We ran SCAN on Co$_2$PtPd (#123) and found that its density of electronic states g(E) within roughly 0.2 eV on either side of the Fermi level is 0.793 states/eV per atom, its Fermi velocity averaged over the Fermi surface is 3.990 10⁵ m/s, its spin polarization ratio near the Fermi energy is -64.25 % and its maximum site-projected spin moment is 2.174 μ_B.
When ordered Ca$_{0.5}$Sr$_{0.5}$Hg (#225) is calculated with PBE+rVV10L, the density of electronic states g(E) within roughly 0.2 eV on either side of the Fermi level is 0.617 states/eV per atom and the Fermi velocity averaged over the Fermi surface is 6.721 10⁵ m/s.
We ran DFT-LDA on SrNiSnH (#129) ((100) biaxial strain, ε = +2.4%) and found that its density of electronic states g(E) within roughly 0.2 eV on either side of the Fermi level is 0.352 states/eV per atom, its ΔE vs. the undeformed cell is 6.258 meV atom⁻¹ and its average in-plane stress (σ$_{xx}$ + σ$_{yy}$)/2 (tensile > 0) is 2.284 GPa.
When NaFeO$_2$ (#166) (uniaxial strain ε = -0.8% along [0001]) is calculated with DFT-LDA, the density of electronic states g(E) within roughly 0.2 eV on either side of the Fermi level is 0.855 states/eV per atom, the Fermi velocity averaged over the Fermi surface is 0.531 10⁵ m/s, the spin polarization ratio near the Fermi energy is -100 %, the maximum site-projected spin moment is 0.845 μ_B, the ΔE vs. the undeformed cell is 0.347 meV atom⁻¹ and the uniaxial normal stress (compression negative) is -1.671 GPa. When unstrained NaFeO2 (β, Pna21) is measured, the ordered moment is 4.2 μB (for Fe, 290 K).